Simulation summary

tetragonal strontium titanium oxide [No. 140], Ti monovacancy, net spin 1 μB at charge -3 and 0 μB at charge -4 by DD-r²SCAN (remark: one charge is never the lowest (negative U); depends on the cell's size; may include a distortion of the host itself) => total mass-weighted distortion ΔQ (-3/-4) 3.38 amu^½ Å, maximum atomic displacement between charge states -3 and -4 0.26 Å
amorphous In-Zn-O with In:Zn = 5:1, Zn atom (bonded to 4 O; 3.39 Å from the defect) at an O vacancy holding one H (charge +1; as H on metal; the missing O was bonded to 3 In; nearest metals In at 1.9 Å, In at 2.0 Å, In at 2.1 Å, Zn at 3.5 Å and In at 3.5 Å) by HSE06 on r²SCAN geometries (remark: such values missed their lab check; a learned potential made the glass) => QCC C_Q for Zn-67 -25.4 MHz
interstitial H near the interface of amorphous Al2O3 on ZnO(11-20), 2.3 Å into the ZnO from interface 1, bonded to 1 O at charge +1, bonded to 2 Zn at charge -1 by HSE (remark: one site in one model; one charge is only metastable; this method missed its lab check; includes rebonding) => optical (vertical) defect level for charge 0 → +1, referenced to the valence band edge of ZnO -0.07 eV, Franck-Condon shift in the final state of the 0 → +1 charge transition 5.34 eV, mass-weighted distortion ΔQ (+1/0) 6.8 amu^½ Å
Se-substituted InSb (F-43m, 3.12% Se occupancy on the Sb site, 4.5×10²⁰ cm⁻³), periodic array of neutral dopants, at the undoped r2SCAN+rVV10 lattice, no spin-orbit coupling by HSE06 on r²SCAN geometries (remark: not checked against measurements) => ΔE$_{V}$ on doping (host-core aligned) -0.067 eV, unfolded spectral weight of the valence band maximum 97 %, Se-projected weight of the valence-band edge 1.0 %, change in CBM energy due to doping, with the host atom cores as reference -0.194 eV, band-unfolding weight of the CBM state 89 %, percentage contribution of selenium to the conduction band minimum (CBM) 2.0 %